Computed values

At the r²SCAN+rVV10 level, Rh_3/m-HfO₂(1̄11) with 2.3 terminal OH/nm² and 2.3 bridging OH/nm² (lowest form found, unreacted with the surface) (remark: this method missed its lab check; rests on an intact structure that is metastable against reacting with the surface) shows a per-atom energy with the bulk metal as zero of 2.54 eV and an E_bind per atom, free-atom reference (positive = stable) of 3.25 eV. According to r²SCAN+rVV10, the clean m-ZrO₂(1̄11) surface with an adsorbed Rh_2 cluster (lowest form found, unreacted with the surface) (remark: this method missed its lab check) has a per-atom energy with the bulk metal as zero of 2.42 eV and an E_bind per atom, free-atom reference (positive = stable) of 3.37 eV. At the r²SCAN+rVV10 level, Re_4 adsorbed on TMS-functionalized α-cristobalite SiO₂(101) (2.4 O-TMS and 2.4 OH groups per nm²) (lowest form found, unreacted with the surface) (remark: this method missed its lab check; may include a change of the surface itself; an atom lies within the surface; rests on an intact structure that is metastable against reacting with the surface) shows a per-atom energy with the bulk metal as zero of 4.35 eV, an E_bind per atom, free-atom reference (positive = stable) of 3.61 eV and a dissociation energy into adsorbed 2-atom and 2-atom clusters of 5.39 eV. According to r²SCAN+rVV10, a 4-atom Ni cluster on the bare, p(2×2)-reconstructed Si(100) surface with buckled dimers (lowest form found, unreacted with the surface) (remark: this method missed its lab check; an atom lies within the surface; the lowest form lies wholly beneath the top layer; rests on an intact structure that is metastable against reacting with the surface; the flat form may be barely stable, or a saddle; the flat form isn't level) has a per-atom energy with the bulk metal as zero of -0.01 eV and an E_bind per atom, free-atom reference (positive = stable) of 4.86 eV.